- Ba8P5H (I-4, no. 82), element: H: r2SCAN+rVV10, harmonic one-dimensional root-mean-square displacement of hydrogen at 298 K from r2SCAN 0.418 Å